First-principles data

r2SCAN+rVV10 gives SiTe3 [P4_1, No. 76] a magnetic moment per atom of 0.00 μB/atom.

r2SCAN+rVV10 predicts that Sn2GaSb [R3m, No. 160] has a magnetic moment per atom of 0.00 μB/atom.

r2SCAN+rVV10 gives iron indium selenide (FeIn2Se4) [I-42m, No. 121] a magnetic moment per atom of 0.00 μB/atom.

r2SCAN+rVV10 predicts that TiNiYS5 [Pnnm, No. 58] has a magnetic moment per atom of 0.00 μB/atom.

r2SCAN+U predicts that Zn5Co2O8 [R3m] (remark: the magnetic order is undecided) has a magnetic moment per atom of 0.00 μB/atom.

r²SCAN predicts that RhFeSb [F-43m, No. 216] has a magnetic moment per atom of 1.32 μB/atom.

r2SCAN+rVV10 predicts that PaTe2 [P-3m1, No. 164] (remark: the magnetic order is undecided) has a magnetic moment per atom of 0.00 μB/atom.

r2SCAN+rVV10 gives Zn3CoTe5 [P21/c] a magnetic moment per atom of 0.00 μB/atom.

r2SCAN+rVV10 gives AlSnTaO6 [P21] a magnetic moment per atom of 0.00 μB/atom.

r²SCAN gives Ga2FeN3 [Cmc2_1, No. 36] a magnetic moment per atom of 0.00 μB/atom.

r²SCAN predicts that AgPdFe2 [P4/mmm, No. 123] (remark: the magnetic order is undecided) has a magnetic moment per atom of 0.34 μB/atom.

r²SCAN predicts that MoAl2O6 [R3, No. 146] has a magnetic moment per atom of 0.00 μB/atom.